## aluminum nitride, -1.6% uniaxial strain parallel to [11-20]
PBEsol results
computed minimum direct band gap: 4.225 eV
experiment: unstrained AlN (2H, P63mc): band gap = 6.2 eV (direct)

## W₂TaN₃ (P-6m2), -1% uniaxial strain parallel to [0001]
CHGNet 0.3.0 (machine-learned potential) results
volume per atom: 10.5 Å³ per atom